DFT results

When the C interstitial in tantalum nitride (Ta4N5) (I4/m, No. 87) (in equilibrium with CH4 and H2 at 1 bar each, compound phases excluded) is calculated with r²SCAN+rVV10 on rescaled r²SCAN geometries (remark: not checked against measurements), the log10 of the equilibrium concentration of dissolved C in atoms per host atom at 100 °C is -47.7, the log10 of the equilibrium concentration of dissolved C in atoms per host atom at 400 °C is -24.5 and the log10 of the equilibrium concentration of dissolved C in atoms per host atom at 800 °C is -13.6.